Simulation summary

GGA-PBEsol gives a neutral Ar interstitial in CrB-type YbSi (supercell of 32 atoms) (remark: doubtful: the average over energy may be far from the value at the Fermi level itself, and can even change the other way) an electronic density of states near the Fermi level (within about 0.4 eV) of 5.522 states/eV per atom. GGA-PBEsol predicts that a neutral Fe vacancy (site 2 of 2) in Fe6PtPd (P4/mmm) (32-atom cell) has an electronic density of states near the Fermi level (within about 0.4 eV) of 1.118 states/eV per atom, a DOS spin polarization near EF of -42.31 %, a total spin magnetic moment of the cell of 64.09 μ_B and a largest local magnetic moment (spin contribution) of 2.730 μ_B. GFN1-xTB (tight binding) predicts that a neutral Ge vacancy in Si3CGe2 (I-4m2) (30-atom cell) has an electronic density of states near the Fermi level (within about 0.4 eV) of 0.047 states/eV per atom. GGA-PBE predicts that HfWSn2Si4O16 (P-4m2) has an electronic density of states near the Fermi level (within about 0.4 eV) of 0.215 states/eV per atom and a HfSnSi2O8–WSnSi2O8 mixing energy (I-4m2 endmembers as reference) of 3.533 meV atom⁻¹.